DFT results

LaIrPt (Imma, #74), on the lattice of LaIrNi
functional: HSE
calculated bandgap energy: 0.00 eV

Y₃C (Immm, #71)
functional: HISS
density of electronic states g(E) within roughly 0.2 eV on either side of the Fermi level: 0.866 states/eV per atom
average Fermi velocity: 2.166 10⁵ m/s

Hf₆NiAl₂ (P6̄2m, #189)
functional: GGA-PBEsol
formation energy from the elements: -0.34 eV atom⁻¹

Cd₂HgZnTe₄ (P3m1, #156)
functional: r²SCAN
average volume per atom: 33.6 Å³/atom